DFT results

SeTe (P1, No. 1), $\mathrm{Br_{Se}}$, site 1a at 0.5 0.23 0.68; r²SCAN+rVV10 with HSE06 band edges (remark: further charges may be stable); number of unpaired electrons per defect of charge +1: 0.00; number of unpaired electrons per defect of charge 0: 1
tialite (Al$_{2}$O$_{5}$Ti), $\mathrm{Co_{Ti}}$; r²SCAN with HSE06 band edges; number of unpaired electrons per defect of charge +2: 3; number of unpaired electrons per defect of charge +1: 2; number of unpaired electrons per defect of charge 0: 1; number of unpaired electrons per defect of charge -1: 2; number of unpaired electrons per defect of charge -2: 3
O$_{25}$Ta$_{9}$V (I$\bar{4}$, No. 82), $\mathrm{Si_{V}}$; r²SCAN with HSE06 band edges (remark: further charges may be stable); number of unpaired electrons per defect of charge 0: 1; number of unpaired electrons per defect of charge -1: 0.00
B$_{2}$S$_{6}$Sr$_{3}$ (C2/c, No. 15), $\mathrm{La_{Sr}}$, site 8f at 0.16 0.49 0.59; r²SCAN with HSE06 band edges (remark: further charges may be stable); number of unpaired electrons per defect of charge +1: 0.00; number of unpaired electrons per defect of charge 0: 1